Computed values

In2Al2PSb3 in P-4m2 by DFT-r2SCAN (remark: without LO-TO splitting) => top optical phonon 337 cm-1
BaCaNi2Si2 in P4mm by DFT-r2SCAN (remark: without LO-TO splitting) => top optical phonon 357 cm-1